{"compound": "w-aluminium nitride", "system": "Hf incorporated on the Al sublattice complexed with interstitial N (Hf(Al)–N(i)), charge +1, spin 1/2, about C1 symmetry, nucleus: N with 1 N at 1.34 Å, 1 Al at 1.80 Å and 1 Hf at 2.05 Å, part of the defect and with the most spin", "method": "r²SCAN on HSE06 geometries", "remark": "in a test radical the isotropic part was over 25% off the all-electron value", "isotropic hyperfine parameter A_iso of ¹⁴N [MHz]": 38.4, "dipolar hyperfine coupling T of ¹⁴N (A∥ = A_iso + 2T) [MHz]": 29.4}